- chalcopyrite MgSnAs2, Sm substitutional on Mg: HSE06 (remark: 4f levels left out) transition level ε(0/+1) measured from the VBM 1.29 eV, donor ionization energy (0/+1) 0.01 eV
- LiBeN (No. 14), Li_Be: DD-RSH-CAM transition level ε(0/+1) measured from the VBM 0.96 eV, donor ionization energy (0/+1) 4.00 eV, acceptor ionization energy (−1/0) 1.59 eV, transition level ε(−1/0) measured down from the CBM 3.37 eV